Calculated properties

Ta3CoGe (tantalum cobalt germanide) [#26]
functional: PBE
V/N: 16.1 Å^3/atom